Calculated properties

At the PBEsol level, the neutral Va_{W} defect in W₃Mo₃RuIr (R3) (32-atom supercell) shows a density of states within about 0.4 eV of the Fermi level of 0.958 states/eV per atom. According to HSEsol, a (010) slab of Sc₄N₂Se₃ (C2/m) (5.5 Å thick) has a computed band gap of 1.47 eV. According to HSE06, the neutral Zr_{Cu} defect in CsCuZrSe₃ (Cmcm) (36-atom supercell) has a computed widest gap near the Fermi level of 0.995 eV and a computed gap between filled and empty levels of 0.000 eV. At the r2SCAN+D3(BJ) level, ZrPtSe₄ (C2/m) shows a computed smallest direct gap of 0.741 eV. At the r2SCAN+rVV10 level, Ca3MnN3 (Cmcm) shows a largest spin moment on one atom of 1.656 μB. According to PBEsol+DMFT, orthorhombic dicobalt silicide has a largest lasting moment of a d shell in the paramagnet of 0.278 μB and a largest instantaneous moment of a d shell of 1.397 μB. At the LDA level, a (110) slab of RuIr (I4₁/amd) (8.1 Å thick) (remark: doubtful: it includes the strain energy of another functional's geometry) shows a surface energy of 3.81 J/m2. According to r²SCAN, Sr₈In₂P (P1̄) has a density of states within about 0.4 eV of the Fermi level of 0.780 states/eV per atom. According to PBEsol, IrSn₃Pb (Aem2) has a density of states within about 0.4 eV of the Fermi level of 0.393 states/eV per atom and an energy of mixing from IrSn4 and IrPb4 in the P4/nbm structure of 13.16 meV/atom. According to r²SCAN, a neutral Ni-on-Mg antisite in Mg2Ni3In3 (P63/mcm) (32-atom cell) has a mean outward shift of the defect site's first shell of neighbours of -0.177 Å and a largest shift of a host atom of 0.280 Å. According to HSE06, Sc₂Pt₃Al (R3̄m) has a density of states within about 0.4 eV of the Fermi level of 0.377 states/eV per atom. At the HSEsol level, La₆SnO₁₂ (R3̄) shows a density of states within about 0.4 eV of the Fermi level of 0.792 states/eV per atom. According to HSE03, Mg2YPd5 (I4/mmm) has a density of states within about 0.4 eV of the Fermi level of 0.279 states/eV per atom. At the r2SCAN-L level, HfTi₂Te₃ (P6̄2c) (remark: doubtful: it includes the strain energy of another functional's geometry) shows an energy of formation of -0.65 eV/atom. At the PBEsol level, TiFe2Al5 (I4/mmm) (remark: doubtful: it relaxed to a cell whose proportions differ from the given one's by over 8%) shows a computed band gap of 0.00 eV. According to PET-MAD-S 1.6 (machine-learned potential), a (112̄0) slab of YScAu₂Ge₂ (P3m1) (8.7 Å thick) has a surface energy of 1.31 J/m2. According to HSE06, the Se_{O} defect (site 3 of 3) in Sr₃MoO₆ (P2₁/c) (sublattice concentration 1/24) has a lattice constant a of 5.830 Å, a lattice constant b of 6.243 Å, a lattice constant c of 10.23 Å, a mean distance from the doped site to its nearest neighbour of 2.651 Å and a change in volume per atom of 4.111 %. According to r²SCAN, the S_{P} defect in ordered GaP₀.₂₅As₀.₂₅Sb₀.₅ (I4̄) (sublattice concentration 1/4) has a substitution energy of 0.53 eV. According to r²SCAN, C substituting for Ge (site 3 of 5) in SnGe5Si8 (Imm2) (1 in 10) has a lattice constant a of 3.888 Å, a lattice constant b of 3.906 Å, a lattice constant c of 38.60 Å, a mean distance from the doped site to its 4 nearest neighbours of 2.053 Å and a change in volume per atom of -4.452 %. According to MS1, the neutral Va_{O} defect (site 3 of 3) in BaPtAs₂O₈ (C2/m) (vs. pure elements, 36 atoms/cell) (remark: doubtful: it includes the strain energy of another functional's geometry) has a defect formation energy of 2.12 eV. At the revTPSS level, a (100) slab of RuAsSe (P2₁/c) (11.2 Å thick) (remark: doubtful: it includes the strain energy of another functional's geometry) shows a surface energy of 1.14 J/m2. According to HSE06, W₂O₃Br₄ (C2/m) has a computed band gap of 0.00 eV. At the HSE06 level, the P_{Si} defect (site 4 of 10) in ordered Sn₀.₁₂₅Ge₀.₂₅Si₀.₆₂₅ (P3m1) (sublattice concentration 1/30) shows a substitution energy of 0.50 eV. According to HSE06, the neutral Va_{Si} defect (site 5 of 5) in Si₄C (Imm2) (30-atom supercell) has a density of states within about 0.4 eV of the Fermi level of 0.078 states/eV per atom. At the MACE-MPA-0 (machine-learned potential) level, the (100) surface of NpOS (P4/nmm) (3.7 Å film) shows a surface energy of 0.38 J/m2. According to BEEF-vdW, the neutral Va_{B} defect (next to 2 B, 1 Co and 7 Fe) in Fe₅Co₃B₄ (Cm) (36-atom supercell) has a density of states within about 0.4 eV of the Fermi level of 0.786 states/eV per atom, a spin polarisation near the Fermi level of -29.68 %, a net spin moment of the cell of 40.12 μB and a largest spin moment on one atom of 2.382 μB. At the PBEsol level, the (101) surface of InBi (P4/nmm) (10.4 Å film) shows a work function of 4.00 eV. At the HSE06 level, Li substituting for Mg in MgLaNi2P2 (P-3m1) (1 in 4) shows a substitution energy of -0.03 eV. At the optB86b-vdW level, the neutral Co_{Ta} defect in Ti₂Ta₂Co (I4/mmm) (25-atom supercell) shows a spin polarisation near the Fermi level of -0.90 % and a largest spin moment on one atom of 0.300 μB. At the HSE06 level, a neutral Cu vacancy (site 2 of 3) in InCu3Ga4O8 (Pmm2) (32-atom cell) shows a computed widest gap near the Fermi level of 0.655 eV and a computed gap between filled and empty levels of 0.000 eV. According to MACE-MPA-0 (machine-learned potential), CaMgY₂ (P4/mmm) has a volume of 32.3 Å³/atom. At the PET-OMAD-S (machine-learned potential) level, the Sn_{Al} defect (site 3 of 3) in In₂Al₅Sb₇ (I4̄m2) (sublattice concentration 1/10) shows a substitution energy of 0.48 eV.